DFT results

At the r²SCAN level, Tm3O4Cl in Cmcm shows an a-axis hole mass mh,a of 1.3 m_0, a hole effective mass along the b axis of 2.0 m_0 and an effective hole mass along the crystallographic c axis of 4.4 m_0.